r2SCAN on r2SCAN+rVV10 geometries run on bare (110)-oriented molybdenum surface, surface Mo atom (bonded to 10 Mo, and to 2 F of the adsorbate; 0.1 Å above the adsorbate-free surface's top heavy atom) beside reacted hexafluorobutadiene (split into C4F4 (on Mo) and 2 × F (on Mo)), at a coverage of 0.89/nm² (remark: other products may be lower) finished: Mo Bader charge (ground state) = 0.37 e, net Bader charge of the core-ionized molybdenum atom, core-hole charge included = -0.04 e
r2SCAN+rVV10 run on vacancy-compensated Ca-doped Pca2₁ Hf₀.₅Zr₀.₅O₂, Ca on 3.12% of cation sites and vacancies on 1.56% of O sites, (001) growth plane, -1% biaxial strain, disorder represented by a single quasi-random Zr₁₆Hf₁₅CaO₆₃ supercell finished: crystal volume per cation-sublattice site = 33.23 Å^3, mean polar off-site displacement of the anion sublattice from fluorite = 0.281 Å, half the trace of the in-plane stress tensor (tensile positive) = -4.7 GPa
r2SCAN+rVV10 on r2SCAN geometries run on bare Si0.5Ge0.5(100), with buckled dimers (p(2×2)), recoil ejection of Si from the surface, kick 50° from the outward normal at a random open azimuth to the Si atom, which has 3 Si-Ge bonds to the surface and lies 0.88 Å below the highest atom, 1.22 nm² cell at 0 K (remark: not checked against measurements) finished: single-point removal energy of neutral Si with no geometry optimization = 6.10 eV
r2SCAN on r2SCAN+rVV10 geometries run on dehydrated a-SiO₂ (strained, exposed Si sites, 1.4 free OH nm⁻²), Mo atom (in C6H18MoN3; bonded to 3 N, and to 3 O of the surface) of reacted Mo(NMe2)4 (split into C6H18MoN3 (on O) and C2H6N (on Si)), at a coverage of 0.69/nm² (remark: one small patch, and a learned potential made the glass; the surface is metastable, as it has a lower form; other products may be lower) finished: Mo Bader charge (ground state) = 1.86 e, net Bader charge of the core-ionized molybdenum atom, core-hole charge included = 1.66 e, number of electrons gained by the adsorbate on core-hole formation from Bader analysis, which overestimates the charge transfer = 0.25
r2SCAN+rVV10//rev-vdW-DF2 run on the reaction Ti(CH3)* + H* → Ti* + CH4* on Si-terminated C49-TiSi2(021) (axes a < c < b) (remark: the same calculation in rev-vdW-DF2 missed its lab check; the saddle is only one stage's, and another may be higher; DFT didn't follow the whole path) finished: activation energy Ea (reference: reactants adsorbed separately) = 1.05 eV
B2GP-PLYP-D3(BJ)//ωB97X-D3(BJ) run on gas-phase dissociative ionization e⁻ + SiH2(OEt)2 → SiH(OEt)2⁺ + H + 2 e⁻ (remark: not checked against measurements) finished: thermodynamic energy threshold E_thr at 0 K = 10.04 eV
HSE06 on r2SCAN geometries run on amorphous indium gallium zinc oxide with an atomic ratio of In:Ga:Zn = 1:2:1, O atom (bonded to 4 Zn; to 3 Zn without the defect; 2.32 Å from the defect) at an O vacancy holding two H (charge 0; as two H on metals; the missing O was bonded to 1 In, 2 Ga and 1 Zn; nearest metals Zn at 1.9 Å, Ga at 2.0 Å, In at 2.2 Å, Ga at 3.0 Å and Ga at 3.2 Å) (remark: such values missed their lab check; a learned potential made the glass; includes a lasting rearrangement of the glass) finished: C_Q(¹⁷O) = 2.13 MHz
r2SCAN ΔSCF on r2SCAN+rVV10 geometries run on hydroxylated monoclinic HfO2(-111), with 2.3 terminal OH and 2.3 bridging OH per nm², surface Hf atom (bonded to 6 O, and to O of the adsorbate; 1.8 Å below the adsorbate-free surface's top heavy atom) beside intact adsorbed BuPO3H2, coverage 0.76 per nm² (remark: its lab check passed, but had no case like this; its calibration, in a metal, may not carry over; at best metastable, as a reacted form is lower; less sure for a transition metal in a compound) finished: Hf 4f7/2 core-electron binding energy (CEBE) from the adsorbate-free substrate's vacuum level on a scale anchored to one measured line = 21.45 eV
DFT-PBEsol run on La-substituted m-phase ZrO₂ (P21/c) with a La cation fraction of 12.5% and a compensating O-vacancy fraction of 3.12%, Zr₂₈La₄O₆₂ SQS supercell, one configuration, matched to the polar phase's (111) plane at +2% biaxial strain, own lowest-energy orientation (remark: not checked against measurements) finished: shortest axis of the pseudocubic unit cell = 5.067 Å, pseudocubic lattice parameter bpc, with apc ≤ bpc ≤ cpc = 5.185 Å, longest edge of the pseudocubic cell = 5.374 Å
rev-vdW-DF2 run on the reaction Ru(CH2CHCHCH2)(PhEt)* + O* → Ru(CH2CHCHCH)(PhEt)* + OH* on Ru(10-15), PhEt: ethylbenzene (remark: a lower path, on which other bonds change too, may exist; a much lower path may exist; further bonds break past the saddle) finished: TS C···H distance (bond cleavage) = 1.36 Å, d(H–O) at the transition state for the incipient bond = 1.31 Å, imaginary frequency of the transition state (magnitude, rigid slab) = 1564 cm^-1, net Bader charge on the adsorbate in the activated complex = -1.42 e, ΔZPE‡ (forward) = -0.22 eV
scalar-relativistic r2SCAN run on isolated S⁰–Ba⁰ atom pair, lowest electronic state found, unrestricted calculation finished: ⟨S²⟩(R = 2 Å) = 0.00, ⟨S²⟩(R = 2.2 Å) = 0.00
HSE06 ΔSCF on r2SCAN geometries run on HfSiO₄ (I4₁/amd), hafnium-site antimony (SbHf), charge +1, atom: Si with 4 O at 1.62 to 1.66 Å, 3.6 Å from the defect (remark: such values missed their lab check; the frozen core may make Si's shifts 10 to 20% too large) finished: Si 2p core-level shift (CLS) referenced to the ideal bulk crystal = 0.50 eV
DFT-r2SCAN run on amorphous InGaZnO₄ with a low mass density of 5.53 g cm⁻³, Zn atom (bonded to 4 O; 2.36 Å from the defect) at interstitial H (charge -1; as a hydroxyl; nearest metals Zn at 2.4 Å, Zn at 2.4 Å, Ga at 2.5 Å, In at 2.9 Å and Ga at 2.9 Å) (remark: not checked against measurements; a learned potential made the glass; metals trap two of the electrons, and in HSE06 such forms are almost never as stable as charge +1; includes a lasting rearrangement of the glass; without the cell's charged background, about 0.2 eV higher per unit of positive charge; with the core hole its sign may differ) finished: initial-state ΔBE(Zn 1s) vs. the Zn mean in the defect-free film = -0.10 eV, change in the atom's initial-state Zn 1s binding energy on introducing the defect = -0.05 eV
harmonic transition-state theory on r2SCAN+rVV10//rev-vdW-DF2 run on reaction Si2H6* → 2 SiH3* on Si-terminated tetragonal MoSi2(112) precovered with 12.1 O per nm², surface cell area 1.24 nm² (remark: the same calculation in rev-vdW-DF2 missed its lab check on clean surfaces' barriers; the layer has a lower arrangement that the search missed; the surface itself rearranges; the layer rearranges into a lower form than its reference; may include a further rebuilding of the surface; only an estimate, as no saddle converged) finished: log10 of the unblocked reaction probability per gas-surface encounter at 300 °C (no blocking by the layer) = -18.0
rev-vdW-DF2//r2SCAN+rVV10 run on hydroxylated α-Al2O3(0001), with 15.3 bridging OH per nm², reaction O-Hf(NEtMe)3* + H2O → O-Hf(NEtMe)2(OH)* + HNEtMe (co-reactant's ligand exchange; following O-H* + Hf(NEtMe)4 → O-Hf(NEtMe)3* + HNEtMe; the grafted Hf is bonded to one O and two OH of the surface), 1.37 nm² cell (remark: not checked against measurements) finished: precursor-state adsorption energy before reaction (negative = bound) = -0.63 eV, reaction energy ΔE, separated reactants → separated products = -0.72 eV, reaction energy from separated reactants to separated products, best site found = -0.80 eV, E_rxn with the gaseous product still adsorbed, relative to the separated reactants = -1.19 eV, energy of desorption of the gaseous product = 0.47 eV
DD-RSH-CAM run on monoclinic ZrO2 (P21/c), As on Zr's site (remark: this method missed its lab check) finished: ε(+1/−1) − Ev = 3.08 eV, Ec − ε(+1/−1) = 3.21 eV
DFT (LDA) run on Ca-alloyed SrTiO₃ perovskite with 4 Ca on the Sr sublattice per 8 formula units, one quasi-random cell, (110) film at +2% biaxial strain, space group P1, pseudocubic axes a ≤ b, single domain at 0 K and fixed strain (remark: the same calculation in r2SCAN+rVV10 missed its lab check; the perovskite cell's tilts and polarity may come from its cation order; for one orientation of the dopants; the cell is polar, so this may be a frozen ferroelectric's response; omits the quantum motion that keeps real SrTiO3 non-polar) finished: average static permittivity ⟨εs⟩ = 174, out-of-plane ε(0) = 97.6, static dielectric constant along a = 153, static dielectric constant along b = 49.6, total (ionic + electronic) dielectric constant in the c direction = 321
LC-ωPBE-D3(BJ)/SMD//B3LYP-D4 run on cleavage of the In–P bond by H₂SO₄ in water for the In(OH)₂(H₂O)-PH₂ cluster model of InP, 3 additional explicit water molecules, 1 M preassociated etchant, incoming ligand binds to the metal first (remark: this method missed its lab check; the change with temperature is unreliable; the metal has fewer neighbors than in many solids, so may react far more easily than its film; the metal may hold too few waters; ωB97M-V's barriers on metals are below measured ones) finished: log10 of the Eyring rate constant per bond (s⁻¹) at 80 °C and 1 M preassociated etchant = 2.8, log10 of the Eyring rate constant per bond (s⁻¹) at 160 °C and 1 M preassociated etchant = 4.9
r2SCAN-D4/SMD//B3LYP-D4 with no outer waters run on aqueous-phase ligand substitution [Zn(H₂O)₆]²⁺ + C₃H₃N₂⁻ → [Zn(C₃H₄N₂)(OH)(H₂O)₃]⁺ + 2 H₂O, ligand, in any protonation state: pyrazole (remark: the same calculation in ωB97M-V/SMD missed its lab check; the method's mean absolute error on like measurements is 8.8 log units) finished: log₁₀ K_bind (25 °C) = 13.4
HSE06 on r2SCAN geometries run on amorphous indium gallium zinc oxide with an atomic ratio of In:Ga:Zn = 2:2:1, Zn atom (bonded to 4 O; 2.60 Å from the defect) at interstitial H (charge +1; as a hydroxyl; nearest metals Zn at 2.3 Å, In at 2.5 Å, Zn at 2.6 Å, In at 2.6 Å and In at 2.8 Å) (remark: such values missed their lab check; a learned potential made the glass) finished: ⁶⁷Zn quadrupole coupling constant (C_Q) = 28.3 MHz
scalar-relativistic CCSD(T) run on isolated N⁰–Sr⁰ atom pair, head-on impact, CM-frame energies, lowest electronic state obtained (remark: not checked against measurements) finished: minimum internuclear distance at a collision energy of 3000 eV = 0.2634 Å
rev-vdW-DF2 run on the reaction O2* → 2 O* on Si-terminated Mo5Si3(110) (remark: not checked against measurements) finished: reaction energy for separately adsorbed reactants and products = -4.43 eV
ωB97M-V//r2SCAN+rVV10 run on EtOH adsorbed on Ge(100)-(2×1), with one Cl on each dimer atom, molecularly adsorbed at 0.78 per nm² (remark: not checked against measurements) finished: Ead (negative values indicate attraction to the surface) = -0.48 eV
RPBE on rescaled rev-vdW-DF2 geometries run on Zn in place of one W atom 2.2 Å below the W(110) surface (remark: the same calculation in rev-vdW-DF2 missed its lab check on pure metals) finished: energy to replace one tungsten atom with zinc using the elemental solids as reservoirs = 1.26 eV, segregation energy relative to the equivalent site 4.4 Å below the surface (negative if this site is favored) = 0.10 eV